With r2SCAN+rVV10, we obtain for the reaction Si-C + H2 → Si-H + H-C of one molecule with one Si-C bond in non-crystalline SiC hydrogenated to 42 at.% H (cell formula Si40C44H60) (at one 1.97 Å bond picked for a low transition state, with the attacked Si bonded to 3 C and 1 Si, and the leaving C to 2 H and 2 Si at angles of 103°, 110° and 130° to the bond, with the molecule beside it, before it reacts) (remark: the glass is a bond-switching model) a distance between the attacked Si and the leaving C of 1.96 angstrom, a r(Si_attacked–H_mol) for the molecule's attacking atom of 2.37 angstrom, a r(attacking H···transferred H) of 0.75 angstrom and a distance between the leaving C and the transferred H of 2.69 angstrom.
With r2SCAN+rVV10, we obtain for the reaction Si-C + HF → Si-F + H-C of one molecule with one Si-C bond in SiOCN (amorphous, 11 at% H, model formula Si40O40N18C10H14) (at one 1.84 Å bond picked for a low transition state, with the attacked Si bonded to 2 O, 1 N and 1 C, and the leaving C to 4 Si at angles of 96°, 103° and 119° to the bond, in the product) (remark: the glass is a bond-switching model) a distance between the attacked Si and the leaving C of 3.16 angstrom, a Si–F distance (attacked atom to the molecule's F) of 1.58 angstrom, an internuclear distance r from the transferred H to the F of the attacking molecule of 3.75 angstrom and a distance between the leaving C and the transferred H of 1.08 angstrom.
Calculations on the reaction Si-CH3 + H2 → Si-H + CH4 of one molecule with one Si-CH3 bond in porous carbon-doped oxide (SiCOH) with a methyl-to-silicon ratio of 2:3 (Si27C18O45H54 supercell) (precursor complex at one representative site, r(Si–C) = 1.83 Å, first shell of attacked Si: 3 O + 1 C, of leaving C: 3 H + 1 Si, at 110°, 110° and 112° from the C–Si bond) with r2SCAN+rVV10 (remark: the glass is a bond-switching model) yield a distance between the attacked Si and the leaving C of 1.83 angstrom, a r(Si_attacked–H_mol) for the molecule's attacking atom of 5.08 angstrom, a r(attacking H···transferred H) of 0.75 angstrom and a distance between the leaving C and the transferred H of 4.14 angstrom.
With r2SCAN+rVV10, we obtain for the reaction Si-CH3 + H2 → Si-H + CH4 of one molecule with one Si-CH3 bond in organosilicate glass (SiCOH) with CH3/Si = 1/3 (Si30C10O55H30 model) (precursor complex at one representative site, r(Si–C) = 1.84 Å, first shell of attacked Si: 3 O + 1 C, of leaving C: 3 H + 1 Si, at 111°, 111° and 111° from the C–Si bond) (remark: the glass is a bond-switching model) a distance between the attacked Si and the leaving C of 1.84 angstrom, a r(Si_attacked–H_mol) for the molecule's attacking atom of 4.49 angstrom, a r(attacking H···transferred H) of 0.74 angstrom and a distance between the leaving C and the transferred H of 3.38 angstrom.